Calculated properties

fluorinated monoclinic HfO2(-111), with 18.3 F per nm², one impact of a neutral 75 eV Ar atom, incident along the normal, on a line that passes 1.14 Å from F 1.0 Å above the top and 1.30 Å from Hf 0.5 Å below the top, slab at 0 K, at the moment of the greatest force on the projectile
functional: r2SCAN+rVV10 on r2SCAN geometries
remark: not checked against measurements; one trajectory, not a mean
PE vs. resting slab + distant projectile: 25.14 eV

NH₂- and NH-terminated a-Si₃N₄ (rearranged structure), one impact of a neutral 5 eV H atom, incident along the normal, aimed at a point 0.1 Å from the highest Si atom, on a line that passes 0.60 Å from H 0.7 Å above the top and 0.66 Å from N at the top, slab at 0 K, at the moment of the greatest force on the projectile
functional: DFT (r2SCAN)
remark: not checked against measurements; one trajectory, not a mean; a learned potential made the glass
PE vs. resting slab + distant projectile: 2.15 eV

freestanding 1L h-BN, one impact of a neutral 25 eV Kr atom, incident along the normal, aimed at a point 0.1 Å from the highest B atom, on a line that passes 0.10 Å from B at the top and 1.38 Å from N at the top, slab at 0 K, at the moment of the greatest force on the projectile
functional: r2SCAN+rVV10 on r2SCAN geometries
remark: not checked against measurements; one trajectory, not a mean
PE vs. resting slab + distant projectile: 9.74 eV

p(2×2)-reconstructed Si(100) (initially bare, buckled dimers) after an uptake of 13.5 F atoms nm⁻², one impact of a neutral 5 eV Cl atom, θ = 0°, aim point 0.1 Å from the topmost Si atom, impact parameters 1.30 Å to F at 0.8 Å above the top and 1.50 Å to F at 0.6 Å above the top, T = 0 K, at peak force on the projectile
functional: r2SCAN+rVV10 on r2SCAN geometries
remark: not checked against measurements; one trajectory, not a mean
PE vs. resting slab + distant projectile: 1.35 eV